First-principles data

[optB88-vdW//rev-vdW-DF2] WO2Cl2* + Al* → WO2Cl* + AlCl* on W(110) (remark: this method puts whole depositions too far uphill; a pose with a barely broken bond is lower): reaction energy at infinite separation of the adsorbed species = -0.53 eV
[r²SCAN+rVV10//rev-vdW-DF2] CH2CHC(O)CHC* + O* → CHCHC(O)CHC* + OH* on Ru(0001) (remark: not checked against measurements): reaction energy at infinite separation of the adsorbed species = 0.53 eV
[RPBE//rev-vdW-DF2] MoO(OH)Cl2(ads) → MoO2Cl2(ads) + H(ads) on the Mo(111) surface (remark: this method puts whole depositions too far uphill): reaction energy at infinite separation of the adsorbed species = -0.54 eV
[rev-vdW-DF2//r²SCAN+rVV10] a-SiO2 slab with 4.1 surface OH per nm², reaction [C2H3O2]* + Mo(NtBu)2(NMe2)2 → NMe2* + [C2H3O2]Mo(NtBu)2(NMe2) (Mo(NtBu)2(NMe2)2 = bis(tert-butylimido)bis(dimethylamido)molybdenum) at a full inhibitor layer of acetic acid (bound by AcOH + OH* → C2H3O2* + H2O; 3.4 per nm²), less one molecule per cell,, cell footprint 1.45 nm² (remark: not checked against measurements; one patch of a glass that a learned potential made; the slab has a lower form): reaction energy from the separated reactants to the adsorbed products = -0.89 eV
[optB88-vdW//rev-vdW-DF2] reaction SiClOCH(CH2N(CH3)2)(CH3)* → SiOCH(CH2N(CH3)2)(CH3)* + Cl* on Ni/Si-terminated NiSi(010) (axes b < a < c) (remark: not checked against measurements): reaction energy at infinite separation of the adsorbed species = -0.11 eV
[optB88-vdW//rev-vdW-DF2] PO* dissociation to O* and P* on the Rh(111) surface (remark: not checked against measurements): reaction energy at infinite separation of the adsorbed species = 0.20 eV